A B atom occupying a Ga lattice site paired with a Ga antisite on the As site in zinc-blende GaAs (Q = -1, S = 1/2, point group ~Cs) was studied in PBEsol on HSE06 geometries, where its net spin on all the As atoms equals 0.45 electrons, its net spin on all the B atoms equals 0.00 electrons and its net spin on all the Ga atoms equals 0.55 electrons.

Within HSE, an As atom occupying a N lattice site paired with a Fe atom occupying a Ga lattice site in wurtzite GaN in P63mc (Q = -1, S = 2, ~C1) is found to have a net spin on all the As atoms of 0.05 electrons, a net spin on all the Fe atoms of 3.54 electrons, a net spin on all the Ga atoms of 0.10 electrons and a net spin on all the N atoms of 0.31 electrons.

A substitutional As impurity paired with a native C interstitial in C in Fd-3m (Q = +2, S = 1/2, point group ~Cs) was studied in HSE, where its net spin on all the As atoms equals 0.02 electrons and its net spin on all the C atoms equals 0.98 electrons.